formula	symmetry	case	theory	result	observed
AgRhW2	I4/mmm	-	DFT-PBEsol	density 15.91 g/cc; average nearest-neighbor distance ⟨dNN⟩ 2.693 Å; cell parameter a 3.809 Å; unit cell dimension c 8.325 Å; mean bond length between the Ag site and its 12 nearest neighbours 2.778 Å	-
HfMo2NbN4	Pmm2	-	PET-OMat-S (machine-learned potential)	enthalpy of formation -0.8 eV atom⁻¹	-
Au	Fm-3m	+3% uniaxial strain along [110]	DFT-PBEsol	mean density of states in a window of roughly ±0.2 eV centred on EF 0.285 states/eV per atom; average Fermi velocity 13.35 10⁵ m/s; ħω_p (directional average) 8.920 eV; bulk resistivity × MFP, directional mean 8.381 10⁻¹⁶ Ω m²; uniaxial stress (tension positive) 2.214 GPa	unstrained Au (Fm-3m): plasma energy 9.01 eV (unscreened Drude value)
VSiGe	P3212	-	PBEsol+DMFT	calculated band gap 0.0 eV	-